Calculated properties

When the (0001) surface plane of brucite (Mg(OH)2) is calculated with r2SCAN+rVV10, the ionization potential is 4.73 eV.
When the C2 Ge1 Sc6 Se3 (1 0 -1) surface (space group C2/m) is calculated with DFT-r2SCAN (remark: on (10−1), with the saddle 0.25 eV below the gas), the barrier to splitting gaseous NH3 in r2SCAN is 0.00 eV.
When In1 Te3 W3 (space group P63/m) is calculated with r2SCAN+rVV10, the bulk modulus is 44 GPa.
We ran r2SCAN+rVV10 on Al1 Ga2 S2 Se2 (space group P-3m1) and found that its net moment is 0.00 μB per atom.
When LiLuO2 (space group I41/amd) is calculated with DFT-r2SCAN, the energy of formation is -3.17 eV per atom.
When Ag1 Ga1 Mg2 Se4 (space group I-42m) is calculated with HSEsol, the computed least direct gap is 2.43 eV, the computed band gap with spin-orbit coupling is 2.35 eV, the density is 4.50 g/cm³ and the energy above competing phases is 17 meV/atom.
When the (001) surface of Ba2CuMgO2SeF (space group P4/nmm) is calculated with HSE06, as a correction to r2SCAN+rVV10, the ionisation energy by HSE06 is 2.06 eV and the electron affinity by HSE06 at the most stable face is -0.66 eV.
When Mg7Be16N15 (space group C2/m) is calculated with SCAN, the energy of formation is -1.20 eV per atom.
When As1 Ge1 Hg1 Mg1 P3 Si1 (space group P1) is calculated with DFT-r2SCAN, the energy of formation is -0.25 eV per atom.
When Mo3 O1 S5 (space group Cm) is calculated with DFT-HSE06, the computed least direct gap is 1.49 eV and the computed band gap with spin-orbit coupling is 1.47 eV.
We ran r2SCAN+rVV10 on Cs1 Rb1 S2 Sn1 Te1 (space group C2/m) and found that its volume is 37.8 Å³ per atom.
We ran DFT-r2SCAN on Co1 Ni1 Si1 (space group Pmc21) and found that its volume is 10.5 Å³ per atom.